1. Ag3 Mg3 Sc2 (space group R3m): r²SCAN, with independent particles imaginary refractive index k of the film at 365 nm 2.00, refractive index n of the film at 365 nm 1.91